Se2Br in C2/m, no. 12 (at the lattice parameters of Se2Cl) was studied in LDA (remark: without LO-TO splitting), where its ω_max(Γ) equals 275 cm⁻¹.

Zr2VN3 in Amm2, no. 38 was studied in PBEsol (remark: without LO-TO splitting), where its ω_max(Γ) equals 553 cm⁻¹.

Within r²SCAN, thortveitite (scandium pyrosilicate) (under biaxial strain of +1.2% in the (001) plane) is found to have a strain energy per atom of 2.538 meV atom⁻¹ and an average of the two in-plane principal stresses (tension taken as positive) of 2.921 GPa.

tungstenite (tungsten(IV) sulfide) in P6_3/mmc, no. 194 (under uniaxial strain of -4.5% in the [1-100] direction, other dimensions fixed) was studied in GFN1-xTB (tight binding) (remark: doubtful: it relaxed to a cell whose proportions differ from the given one's by over 8%), where its strain energy per atom equals 24.78 meV atom⁻¹ and its uniaxial stress (tension positive) equals -10.95 GPa.